lithium bismuth niobium oxide (LiBi2NbO6) [Pm, monoclinic], (010)-plane biaxial strain: +3% by PBEsol → lattice constant a 5.549 angstrom, b-axis length 3.654 angstrom, lattice parameter c 8.284 angstrom, crystal density 6.124 g/cm3, average nearest-neighbor distance 2.027 angstrom, smallest first-neighbour distance of lithium 1.958 angstrom
B5P3As2 [R3m, rhombohedral] by r²SCAN → formation energy per atom -0.32 eV per atom